Calculations on the cleavage of the B–O bond in the borosilicate glass model cluster B(OH)2-OSi(OH)3 by aqueous HF (no added explicit water, 1 mol L⁻¹ etchant, associative reaction path) with ωB97M-V/SMD//B3LYP-D4 (remark: this method missed its lab check) yield an electronic energy of the reactant complex relative to the separated reactants of -31.2 kJ/mol, an electronic energy of the first transition state relative to the separated reactants (B-F forms and H transfer) of 33.1 kJ/mol, an electronic energy of the first intermediate relative to the separated reactants (adduct) of 31.0 kJ/mol, an electronic energy of the second transition state relative to the separated reactants (H transfer) of 39.8 kJ/mol, an electronic energy of the second intermediate relative to the separated reactants (adduct) of -40.0 kJ/mol and an electronic energy of the third transition state relative to the separated reactants (B-O breaks and H transfer) of 70.1 kJ/mol.
With HSE06-D3(BJ) on r2SCAN+rVV10 geometries, we obtain for one B atom on free-standing monolayer h-BN with a 21.8° tilt boundary of pentagons and heptagons, with B-B bonds (landing site on approach from the upper side, the relaxed defect's two faces being inequivalent) (remark: bonds of the sheet break open) a net spin moment of 1 μB.
With r²SCAN, we obtain for N on O's site next to interstitial H in Cu2O (Pn-3m) (charge 0, Cs symmetry, local vibrational mode: the 2nd highest of 5, a bend or wag of H across its bond to N) (remark: the structure may be metastable in r2SCAN) a harmonic wavenumber of 887 cm-1 and a harmonic wavenumber (¹⁵N in place of ¹⁴N at the defect's N) of 886 cm-1.
Calculations on the band of the wag of CH2 bonded to two C (one mode per cell) at the reacting site after the step O-H* + O-Si(nPr)Cl2* → (O)2Si(nPr)Cl* + HCl (earlier: Si(nPr)Cl3 binds at O-H and loses Cl as HCl) on a-SiO2 (4.1 OH/nm²) (supercell cross-section 1.5 nm²) with r2SCAN+rVV10 (remark: such values missed their lab check in r2SCAN+rVV10; one small patch, and a learned potential made the glass; the product may have lower forms) yield a harmonic wavenumber of 1367 cm-1.
With LAK on r2SCAN geometries, we obtain for a Ga atom (with a share of the trapped electrons; neighbours O at 1.86, 1.94 and 1.95 Å; nearest metal Ga at 2.53 Å; 1.42 Å from the defect) at an O vacancy with one H 2.6 Å away (charge -1; as H on metal; the missing O was bonded to 3 Ga; the metals nearest to the vacant site are Ga at 1.4 Å, Ga at 1.6 Å, Ga at 2.2 Å, Ga at 3.4 Å and Zn at 3.4 Å) in amorphous gallium zinc oxide with an atomic Ga:Zn ratio of 2:1 (remark: such values missed their lab check; a learned potential made the glass; metals trap two of the electrons) a quadrupole coupling C_Q of ⁷¹Ga of -25.3 MHz and a field-gradient asymmetry η of 0.58.
With optB86b-vdW on r2SCAN geometries, we obtain for Ta migration by the vacancy mechanism in RuTi (Pm-3m) (starting from Ta on Ru's site and a vacancy of Ru, whose lowest pair has Ta moved to Ti's site) (remark: not checked against measurements; the host rearranges differently round the pair and the lone vacancy) a solute-vacancy binding energy (positive if they attract) of -0.52 eV.
Calculations on the complex formed by fluorine on the oxygen site and yttrium on the aluminum site in α-aluminium oxide (No. 167) (charge 0, spin 1/2, about C1 symmetry, nucleus: F with 2 Al at 1.72 to 1.86 Å and 1 Y at 2.12 Å, part of the defect, 2.12 Å from the atom with the most spin) with HSE (remark: this charge is never the stable one; in a test radical the isotropic part was over 25% off the all-electron value) yield a principal ¹⁹F hyperfine value (smallest in size) of 468 MHz, a principal ¹⁹F hyperfine value (middle in size) of 473 MHz, a principal ¹⁹F hyperfine value (largest in size) of 715 MHz and a core-polarization part of the isotropic ¹⁹F hyperfine coupling of -44.5 MHz.
With LAK on r2SCAN geometries, we obtain for bulk BP (F-43m) in which Sn substitutes for 3.12% of the B (N_Sn = 1.3×10²¹ cm⁻³) (periodically repeated neutral dopants, lattice constants fixed at the undoped r2SCAN values, no SOC) (remark: not checked against measurements) a Fermi level above the conduction band edge (undoped host with as many electrons in rigid bands) of 0.296 eV and a density of states at the Fermi level (undoped host with as many electrons in rigid bands) of 6.9e+21 per eV per cm³.
Calculations on nickel on the gallium site in zinc-blende gallium monoarsenide (No. 216) (uncharged, 3 unpaired e⁻) with HSE (remark: from a small supercell, whose images affect the defect strongly) yield an on-site force constant of Ni (in any direction) of 8.6 eV/Å².
With ωB97X-D3(BJ), we obtain for the reactant complex (RC) of the oxidative addition Ru(CH2CHCHCH2)(CO)2(g) + CH3OH(g) → RuH(CH2CHCHCH2)(CH3O)(CO)2(g) (multiplicity: singlet) a O-H distance (bond that the reaction breaks) of 0.96 Å, a O-H Mayer bond order (bond that the reaction breaks) of 0.94, a Ru-O distance (bond that the reaction forms) of 2.28 Å, a Ru-O Mayer bond order (bond that the reaction forms) of 0.23, a Ru-H distance (bond that the reaction forms) of 2.66 Å and a Ru-H Mayer bond order (bond that the reaction forms) of 0.02.
Calculations on an N atom (bonded to 2 C and Ta; N-C 1.45 to 1.46 Å, N-Ta 2.05 Å) of intact adsorbed Ta(NMe2)5 on clean (010) face of orthorhombic NiSi (Pnma, shortest axis b) (coverage = 0.44/nm2) with r2SCAN on r2SCAN+rVV10 geometries (remark: the thin slab distorts; the surface is metastable, as it has a lower form; at best metastable, as a reacted form is lower) yield a Bader charge of N (ground state) of -1.23 e.
With PBEsol on HSE06 geometries, we obtain for the complex formed by carbon on the nitrogen site and lithium on the aluminum site in wurtzite aluminium nitride (charge -2, spin 1/2, about C3v symmetry, nucleus: Al with 4 N at 1.87 to 1.90 Å, 4.25 Å from the atom with the most spin, mean of 6 alike) (remark: the isotropic part lacks core polarization) an isotropic ²⁷Al hyperfine coupling a of 1.55 MHz and an axial ²⁷Al hyperfine coupling b (A∥ = a + 2b) of 0.45 MHz.
With r2SCAN+rVV10, we obtain for a gain peak (mostly the Ge-H stretch of GeH bonded to Ge and two Si) in the infrared difference spectrum (after less before, reacting groups only, field normal to the surface, 20 cm-1 line width) of the step Ge2H6(g) → Ge2H5* + H* (at the two atoms of one dimer (bare Ge and bare Ge)) on otherwise hydrogen-saturated 2×1 silicon (001) surface (supercell cross-section 2.4 nm²) (remark: not checked against measurements; the product may have lower forms) an infrared intensity gained (per cell, as that of one line of the same height) of 18 km/mol.
With DD-r2SCAN, we obtain for Mn on Ti's site in rutile TiO2 (P42/mnm) (net spin 4 μB at charge -1 and 5 μB at charge -2) (remark: depends on the cell's size) a mass-weighted displacement ΔQ between the charge states (-1/-2) of 2.30 amu^½ Å and a largest displacement of an atom between the charge states (-1/-2) of 0.17 Å.
With HSE, we obtain for a vacant magnesium site in rock-salt magnesium monoxide (spin state with total moment 3 μB for defect charge +1 and 2 μB for defect charge 0) a transition level above valence band (+1/0) of 0.33 eV and a transition level below conduction band (+1/0) of 6.21 eV.
Calculations on the surface reaction CH3CCH2* → CH3C* + CH2* on θ-phase CuAl2(101) (Al/Cu termination) with rev-vdW-DF2 (remark: not checked against measurements) yield a reaction energy (each species adsorbed separately) of 0.98 eV.